## CaMoP2Ru [I-4m2]
r2SCAN meta-GGA results
volume per atom: 16.8 Å^3/atom

## Ca2Mn2C2N [C2/m]
r2SCAN meta-GGA results
volume per atom: 13.5 Å^3/atom

## Br6Cl2Na6Zn [Fm-3m]
r2SCAN+rVV10 results
volume per atom: 25.3 Å^3/atom

## HfTaSe4 [C2/m]
r2SCAN+rVV10 results
volume per atom: 23.5 Å^3/atom